Simulation summary

## Ga3AlP4 (P-43m), Fe on Al's site, an ordered alloy
DD-RSH-CAM results
nearest-neighbor Fe-P distance (charge state 0): 2.38 Å
distance of the Fe atom from the lattice site, charge 0: 0.00 Å
nearest-neighbor Fe-P distance (charge state -1): 2.41 Å
distance of the Fe atom from the lattice site, charge -1: 0.00 Å